DFT results

According to DFT (LDA), a (11-20)-oriented surface of AlCTi2 (R3m) (film thickness 6.1 Å) has a work function of 3.28 eV.
According to DFT-PBEsol, a (1 1 0)-oriented surface of AlMnPtTi (F-43m) (film thickness 8.5 Å) has a work function of 4.72 eV.